According to r2SCAN shifted to the HSE06 gap, SrSeO3 (P21/m) has an onset of direct absorption at 1 per μm of 5.17 eV, a computed onset above band gap of 0.03 eV, an onset of direct absorption at 10 per μm of 5.67 eV, a direct absorption at 589 nm of 0.00 per μm and an efficiency of an ideal solar cell 0.5 μm thick by direct absorption of 0.0 %.
According to r2SCAN shifted to the HSE06 gap, NaAm(CO<sub>3</sub>)<sub>2</sub> (Pmc2<sub>1</sub>, no. 26) has an onset of direct absorption at 1 per μm of 3.39 eV, a computed onset above band gap of 0.18 eV, an onset of direct absorption at 10 per μm of 3.41 eV, a direct absorption at 589 nm of 0.00 per μm and an efficiency of an ideal solar cell 0.5 μm thick by direct absorption of 1.5 %.